1. a-Ga2O3, Ga atom (bonded to 5 O; 2.43 Å from the defect) at interstitial H (charge -1; as a hydroxyl; nearest metals Ga at 2.4 Å, Ga at 2.5 Å, Ga at 2.7 Å, Ga at 2.9 Å and Ga at 3.2 Å): HSE06 on r2SCAN geometries (remark: such values missed their lab check; a learned potential made the glass; metals trap two of the electrons; includes a lasting rearrangement of the glass) ⁷¹Ga QCC (C_Q) 8.7 MHz
2. a-GaZnO (Ga:Zn = 2:1), Ga atom (bonded to 4 O at 1.83 to 1.87 Å) (the lower in coupling of 2 such), defect-free, quenched sample 3: DFT-r2SCAN (remark: such values missed their lab check; a learned potential made the glass) ⁷¹Ga QCC (C_Q) -16.1 MHz, EFG asymmetry parameter η 0.50
3. amorphous Ga-Zn oxide (Ga:Zn = 1:2), Ga atom (bonded to 4 O; 3.93 Å from the defect) at an O vacancy holding two H (charge 0; as two H on metals; the missing O was bonded to 4 Zn; nearest metals Zn at 1.6 Å, Zn at 1.8 Å, Zn at 2.3 Å, Zn at 2.6 Å and Zn at 3.4 Å): HSE06 on r2SCAN geometries (remark: such values missed their lab check; a learned potential made the glass) ⁷¹Ga QCC (C_Q) 12.3 MHz
4. amorphous In-Ga-Zn-O (In:Ga:Zn = 1:3:6), Ga atom (bonded to 4 O at 1.84 to 1.87 Å), defect-free, quenched sample 7: HSE06 on r2SCAN geometries (remark: such values missed their lab check; a learned potential made the glass) ⁷¹Ga QCC (C_Q) 15.8 MHz
5. amorphous In-Ga oxide (In:Ga = 3:1), Ga atom (bonded to 4 O; 2.56 Å from the defect) at an O vacancy (charge +2; the missing O was bonded to 2 In and 1 Ga; nearest metals Ga at 2.3 Å, In at 2.5 Å, In at 2.5 Å, Ga at 2.6 Å and In at 2.9 Å): DFT-r2SCAN (remark: such values missed their lab check; a learned potential made the glass) ⁷¹Ga QCC (C_Q) 22.5 MHz, EFG asymmetry parameter η 0.77
6. amorphous In-Ga-Zn-O (In:Ga:Zn = 1:4:1), Ga atom (bonded to 4 O at 1.85 to 1.86 Å), defect-free, quenched sample 8: DFT-r2SCAN (remark: such values missed their lab check; a learned potential made the glass) ⁷¹Ga QCC (C_Q) -11.8 MHz, EFG asymmetry parameter η 0.34
7. underdense amorphous InGaZnO4 of density 5.24 g/cm³, Ga atom (bonded to 4 O; 3.53 Å from the defect) at an O vacancy with one H 2.4 Å away (charge -1; as H on metal; the missing O was bonded to 1 Ga and 2 Zn; the metals nearest to the vacant site are Zn at 1.5 Å, Ga at 1.6 Å, Zn at 1.6 Å, Zn at 3.5 Å and Ga at 3.6 Å): LAK on r2SCAN geometries (remark: such values missed their lab check; a learned potential made the glass; metals trap two of the electrons, and in HSE06 such forms are almost never as stable as charge +1) ⁷¹Ga QCC (C_Q) 15.0 MHz
8. amorphous Ga-Zn oxide (Ga:Zn = 1:1), Ga atom (with a share of the trapped electrons; neighbours O at 1.83, 1.99 and 1.99 Å; nearest metal Zn at 2.52 Å; 3.05 Å from the defect) at interstitial H (charge -1; as a hydroxyl; nearest metals Zn at 2.3 Å, Zn at 2.5 Å, Zn at 2.6 Å, Zn at 2.6 Å and Ga at 2.8 Å): LAK on r2SCAN geometries (remark: such values missed their lab check; a learned potential made the glass; metals trap two of the electrons) ⁷¹Ga QCC (C_Q) -27.2 MHz, EFG asymmetry parameter η 0.38
9. a-InGaO (In:Ga = 1:1), Ga atom (bonded to 4 O; 3.43 Å from the defect) at an O vacancy (charge 0; the missing O was bonded to 3 In and 1 Ga; nearest metals In at 1.7 Å, In at 2.0 Å, In at 2.4 Å, Ga at 2.4 Å and Ga at 3.4 Å): LAK on r2SCAN geometries (remark: such values missed their lab check; a learned potential made the glass) ⁷¹Ga QCC (C_Q) 17.5 MHz
10. amorphous In-Ga-Zn oxide (In:Ga:Zn = 2:3:1), Ga atom (bonded to 5 O; to 4 O without the defect; 3.69 Å from the defect) at an O vacancy with one H 2.9 Å away (charge -1; as H on metal; the missing O was bonded to 2 In and 2 Ga; the metals nearest to the vacant site are Zn at 0.9 Å, In at 2.2 Å, In at 2.4 Å, Ga at 2.6 Å and Zn at 3.4 Å): LAK on r2SCAN geometries (remark: such values missed their lab check; a learned potential made the glass; metals trap two of the electrons, and in HSE06 such forms are almost never as stable as charge +1) ⁷¹Ga QCC (C_Q) -25.3 MHz
11. a-InGaO (In:Ga = 1:5), Ga atom (neighbours O at 1.84, 1.84 and 1.84 Å; H at 1.62 Å; nearest metal In at 2.98 Å; 1.59 Å from the defect) at an O vacancy holding one H (charge +1; as H on metal; the missing O was bonded to 1 In and 2 Ga; nearest metals Ga at 1.6 Å, In at 2.3 Å, Ga at 2.7 Å, Ga at 2.9 Å and Ga at 3.2 Å): HSE06 on r2SCAN geometries (remark: such values missed their lab check; a learned potential made the glass; includes a lasting rearrangement of the glass) ⁷¹Ga QCC (C_Q) 10.9 MHz, EFG asymmetry parameter η 0.27
12. a-InGaO (In:Ga = 2:1), Ga atom (bonded to 5 O; 4.00 Å from the defect) at an O vacancy (charge +2; the missing O was bonded to 2 In and 1 Ga; nearest metals In at 2.2 Å, In at 2.2 Å, Ga at 2.9 Å, In at 3.1 Å and Ga at 3.2 Å): HSE06 on r2SCAN geometries (remark: such values missed their lab check; a learned potential made the glass) ⁷¹Ga QCC (C_Q) -21.4 MHz
13. amorphous In-Ga-Zn-O (In:Ga:Zn = 3:2:1), Ga atom (bonded to 5 O; 3.31 Å from the defect) at interstitial H (charge -1; as H on metal; nearest metals In at 1.8 Å, Ga at 2.4 Å, Ga at 2.9 Å, In at 2.9 Å and Zn at 3.0 Å): DFT-r2SCAN (remark: such values missed their lab check; a learned potential made the glass; usually not the lowest form at this charge) ⁷¹Ga QCC (C_Q) -28.3 MHz, EFG asymmetry parameter η 0.27
14. amorphous In-Ga-Zn-O (In:Ga:Zn = 3:1:1), Ga atom (bonded to 4 O at 1.80 to 1.92 Å), defect-free, quenched sample 7: DFT-r2SCAN (remark: such values missed their lab check; a learned potential made the glass) ⁷¹Ga QCC (C_Q) 24.2 MHz, EFG asymmetry parameter η 0.19
15. a-GaZnO (Ga:Zn = 5:1), Ga atom (bonded to 4 O at 1.82 to 1.84 Å), defect-free, quenched sample 5: DFT-r2SCAN (remark: such values missed their lab check; a learned potential made the glass; the sign means little, as η is near 1) ⁷¹Ga QCC (C_Q) -7.8 MHz, EFG asymmetry parameter η 0.98
16. amorphous In-Ga-Zn-O (In:Ga:Zn = 2:1:2), Ga atom (bonded to 4 O at 1.82 to 1.86 Å) (the higher in coupling of 2 such), defect-free, quenched sample 5: HSE06 on r2SCAN geometries (remark: such values missed their lab check; a learned potential made the glass) ⁷¹Ga QCC (C_Q) 14.1 MHz